Simulation summary

| Formula | Symmetry | Case | Theory | Remark | Result |
|---|---|---|---|---|---|
| CCCHCHCHCC(ads) → CCHCHCHCC(ads) + C(ads) on Rh(100) | - | - | harmonic transition-state theory on rev-vdW-DF2 | this method missed its lab check on barriers; the barrier may be far too high, as the path may not begin at the reactant's lowest pose | log10 of the forward rate constant in s⁻¹ (200 °C) -1.5; log10 of the forward rate constant in s⁻¹ (300 °C) 1.2; log10 of the forward rate constant in s⁻¹ (400 °C) 3.1; log10 of the backward rate constant in s⁻¹ (300 °C, per site at unit coverages) -4.6 |
| hafnium oxide | Pca21 | Sc-on-Hf substitution, charge 0, spin 1/2, about C1 symmetry, nucleus: Hf with 7 O at 2.03 to 2.24 Å, 2.24 Å from the atom with the most spin | DD-PBE0 on HSE06 geometries | a lower, rearranged state exists; the electron may be partly the host's own | net spin on the atom (in its Voronoi cell) -0.009 electrons |
| intermediate formed during Al–N scission of the AlN model cluster Al(OH)F(H2O)-NHAl(OH)2(H2O) by aqueous HCl | - | 3 further explicit waters, etchant at 1 mol/L, its parts already together, a path on which the metal first binds the new group; at this point: with the bond whole and a new group other than water on the metal | ωB97M-V/SMD//B3LYP-D4 | - | Al-N Wiberg bond order (bond to the leaving group) 0.40; intrinsic atomic orbital charge on the central Al 1.36 e; intrinsic atomic orbital charge on the leaving N -1.05 e; Al-Cl Wiberg bond order (new bond) 0.60 |
| an intermediate of the gas-phase ligand exchange AlF3 + BBr3 → AlBrF2 + BBr2F | - | singlet, with both the old and the new bonds | PW6B95-D3(BJ)//ωB97X-D3(BJ) | not checked against measurements | enthalpy at 298 K relative to the separated reactants -71.1 kJ/mol |
| (10-10) facet of LaCl3 | - | reaction La(tfac)* + Cl* + Htfac(g) → La(tfac)2* + HCl(g) (tfac = trifluoroacetylacetonate) at a top La atom (originally bonded to 8 Cl), 1.96 nm² supercell | RPBE//r²SCAN+rVV10 | not checked against measurements | reaction energy of the ligand's uptake 0.80 eV |
| amorphous ternary oxide containing gallium and zinc in a mole ratio of 5 to 1 | - | O atom (neighbours Ga at 1.83 Å (which has 4 O), Ga at 1.87 Å (5 O), Ga at 1.93 Å (5 O); 2.48 Å from the defect) at an O vacancy holding two H (charge 0; as two H on metals; the missing O was bonded to 3 Ga; nearest metals Ga at 1.9 Å, Ga at 2.1 Å, Ga at 2.6 Å, Ga at 3.0 Å and Ga at 3.4 Å) | HSE06 ΔSCF on r²SCAN geometries | not checked against measurements; a learned potential made the glass | core-level O 1s binding-energy shift (relative to its element's mean in the defect-free film) -0.02 eV |
| unmodified rhenium (0001) | - | ordered monolayer of the amine C10H6F17N (R-NH2 → RNH2*, R = 1H,1H,2H,2H-perfluorodecyl), molecules packed at 3.81 per nm², 1 to a cell | optB88-vdW on rev-vdW-DF2 geometries | not checked against measurements | reaction energy per molecule (from the uncoated surface and the gas, negative if favourable) -2.17 eV |
| aluminum phosphide | F-43m | copper on the aluminum sublattice at the Al-core 30° Shockley partial dislocation, Burgers vector 1/6⟨112⟩, line along ⟨110⟩, glide plane (111), core structure: glide set, with its core atoms paired along the line, one defect per 15.5 Å of line | r²SCAN | - | distance from Cu to its nearest atom (in the bulk, charge -1) 2.31 Å; Löwdin charge of Cu (in the bulk, charge -1) 0.86 e; Hirshfeld moment of Cu (in the bulk, charge -1) 0.32 μB |